Q: What does r²SCAN give for tetragonal CoTe [#129]?
A: The crystallographic density D$_x$ is 6.72 g/cm3, the formation energy with respect to competing phases is 118 meV/atom, the atomisation energy per atom is 3.51 eV/atom and the total DOS at the Fermi energy is 0.73 per eV per atom.
When CoTe (B8, P63/mmc) is measured, the density is 8.77 g/cm³.

Q: What does r²SCAN give for rhombohedral TiMg$_2$O$_3$ [#166]?
A: The crystallographic density D$_x$ is 4.29 g/cm3, the formation energy with respect to competing phases is 47 meV/atom and the atomisation energy per atom is 5.64 eV/atom.

Q: What does r²SCAN+U give for monoclinic CrFeRb$_4$O$_8$ [#11]?
A: The crystallographic density D$_x$ is 3.73 g/cm3 and the formation energy with respect to competing phases is 30 meV/atom.

Task: estimate the PBEsol result for tetragonal BiMg$_3$Sm [#129].
Answer: crystallographic density D$_x$ 5.71 g/cm3 and total DOS at the Fermi energy 0.60 per eV per atom

Task: estimate the r²SCAN+U result for rhombohedral Ni$_5$O$_8$S [#166].
Answer: crystallographic density D$_x$ 5.49 g/cm3

Task: estimate the r²SCAN+rVV10 result for monoclinic ZnN$_2$O$_2$F$_4$ [#14].
Answer: crystallographic density D$_x$ 3.19 g/cm3, formation energy with respect to competing phases 20 meV/atom and atomisation energy per atom 3.47 eV/atom

Task: estimate the r²SCAN+rVV10 result for rhombohedral Bi$_3$Po$_4$ [#166].
Answer: crystallographic density D$_x$ 9.53 g/cm3, formation energy with respect to competing phases 51 meV/atom, atomisation energy per atom 2.59 eV/atom and total DOS at the Fermi energy 0.49 per eV per atom

Task: estimate the r²SCAN+U result for monoclinic Ti$_3$Cu$_3$O$_8$ [#12].
Answer: crystallographic density D$_x$ 4.94 g/cm3 and formation energy with respect to competing phases 35 meV/atom

Q: What does r²SCAN give for hexagonal Mo$_2$TiC$_3$ [#194]?
A: The crystallographic density D$_x$ is 7.51 g/cm3, the formation energy with respect to competing phases is -15 meV/atom, the atomisation energy per atom is 6.95 eV/atom and the total DOS at the Fermi energy is 0.19 per eV per atom.

Q: What does r²SCAN give for tetragonal W$_4$Zr$_3$N$_{12}$ [#125]?
A: The crystallographic density D$_x$ is 7.68 g/cm3, the formation energy with respect to competing phases is 116 meV/atom and the atomisation energy per atom is 6.45 eV/atom.

Task: estimate the r²SCAN result for orthorhombic CdBaOS [#63].
Answer: crystallographic density D$_x$ 5.68 g/cm3 and atomisation energy per atom 4.06 eV/atom

Task: estimate the r²SCAN+U result for hexagonal CuYO$_2$ [#194].
Answer: crystallographic density D$_x$ 4.99 g/cm3 and formation energy with respect to competing phases 16 meV/atom

Q: What does r²SCAN give for orthorhombic Ti$_2$KSbO$_6$ [#28]?
A: The crystallographic density D$_x$ is 4.47 g/cm3, the formation energy with respect to competing phases is 58 meV/atom and the atomisation energy per atom is 5.62 eV/atom.

Task: estimate the PBEsol result for rhombohedral Zn$_{17}$Na$_2$ [#166].
Answer: crystallographic density D$_x$ 6.53 g/cm3 and total DOS at the Fermi energy 0.27 per eV per atom

Q: What does r²SCAN give for Be2Si4C5 [R3m]?
A: The crystallographic density D$_x$ is 3.00 g/cm3, the atomisation energy per atom is 5.96 eV/atom and the total DOS at the Fermi energy is 0.054 per eV per atom.

Q: What does r²SCAN give for tetragonal Ga$_2$MoTi$_5$H$_2$ [#123]?
A: The crystallographic density D$_x$ is 6.08 g/cm3, the formation energy with respect to competing phases is 66 meV/atom, the atomisation energy per atom is 4.35 eV/atom and the total DOS at the Fermi energy is 0.56 per eV per atom.